Computed values

With r2SCAN meta-GGA, we obtain for sodium auride (P6<sub>3</sub>/mmc) an E<sub>f</sub> of -0.30 eV atom⁻¹.